Simulation summary

- Ba2SrY4O9 (space group R3): HSE06 hybrid DFT (remark: doubtful: it includes the strain energy of another functional's geometry) energy of mixing from Sr3Y4O9 and Ba3Y4O9 in the R3 structure 11.85 meV/atom